First-principles data

| Crystal | Symmetry | System | Theory | Remark | Result |
|---|---|---|---|---|---|
| Ba3PdAl10O20 | C2/m | p-type carriers | HSE06 + spin-orbit coupling | - | Seebeck coefficient at 600 K (doping 1e+18 per cm³) 718 μV/K; Seebeck coefficient at 600 K (doping 1e+19 per cm³) 519 μV/K; Seebeck coefficient at 600 K (doping 1e+20 per cm³) 319 μV/K; Seebeck coefficient at 600 K (doping 1e+21 per cm³) 109 μV/K |
| In2HfS3 | P21/m | - | HSE06 + spin-orbit coupling | - | undoped conductivity over relaxation time (third, 300 K) 0.086 ×10¹⁸ per Ω m s; undoped conductivity over relaxation time (third, 600 K) 0.53 ×10¹⁸ per Ω m s; undoped conductivity over relaxation time (third, 900 K) 1.1 ×10¹⁸ per Ω m s |
| ZnAlON | Pca2_1 | - | r2SCAN | - | rms displacement along one axis at 0 K (Zn) 0.041 Å; rms displacement along one axis at 0 K (Al) 0.042 Å; rms displacement along one axis at 0 K (O) 0.052 Å; rms displacement along one axis at 0 K (N) 0.049 Å |
| Li3Gd(BO3)2 | P21/c | at 300 K | r2SCAN | - | cubic forces at classical thermal displacements percent of harmonic 14; four phonon percent of heat carrying phonons scattering 5; tunnelling percent of conductivity 15 |
| Ga2SiS | I-42d | p-type carriers | r²SCAN + spin-orbit coupling | - | Seebeck coefficient at 600 K (doping 1e+18 per cm³) 730 μV/K; Seebeck coefficient at 600 K (doping 1e+19 per cm³) 532 μV/K; Seebeck coefficient at 600 K (doping 1e+20 per cm³) 334 μV/K; Seebeck coefficient at 600 K (doping 1e+21 per cm³) 146 μV/K |
| Sr3SnSe4 | Pmm2 | p-type carriers | r²SCAN + spin-orbit coupling | The undoped crystal's own electrons and holes change the coefficient by 10 μV/K or more up to 10¹⁸ per cm³ at 900 K, and the second set's often at heavier doping and lower temperature too. Those values hang on the gap, and on giving electrons and holes the same relaxation time. r2SCAN usually makes a gap too narrow. HSE06 gives these bands a gap of 0.98 eV | Seebeck coefficient at 600 K (doping 1e+18 per cm³) 489 μV/K; Seebeck coefficient at 600 K (doping 1e+19 per cm³) 294 μV/K; Seebeck coefficient at 600 K (doping 1e+20 per cm³) 124 μV/K |
| Cu3Ga2(SeO3)6 | P2_1/c | - | r²SCAN and HSE06 | - | strongest infrared line 697 cm-1; strongest infrared line's intensity 3060 km/mol; total infrared intensity 16463 km/mol; highest polar longitudinal frequency 854 cm-1 |
| CaGa2Te4 | Cccm | at 600 K | r²SCAN+rVV10 | - | frequency below which heat is carried (50%) 31 cm-1; frequency below which heat is carried (90%) 89 cm-1 |
| MnOF | Imma | - | r²SCAN+U | - | vibrational free energy (50 K) 63 meV/atom; vibrational free energy (100 K) 61 meV/atom; vibrational free energy (200 K) 52 meV/atom; vibrational free energy (298 K) 35 meV/atom; vibrational free energy (600 K) -54 meV/atom; vibrational free energy (1000 K) -228 meV/atom |
| Ca5Ge3O11 | P-1 | - | r2SCAN | - | strongest infrared line 702 cm-1; strongest infrared line's intensity 1127 km/mol; total infrared intensity 11135 km/mol; highest polar longitudinal frequency 849 cm-1 |
| rhombohedral K2Sn2O3 | R-3m | - | r2SCAN | has imaginary modes; without LO-TO splitting | highest zone-center phonon 720 cm⁻¹ |
| Ba4BiAsO | I4mm | - | r²SCAN and r²SCAN+rVV10 | - | refractive indices for light polarised (across c) 2.885; refractive indices for light polarised (along c) 2.804 |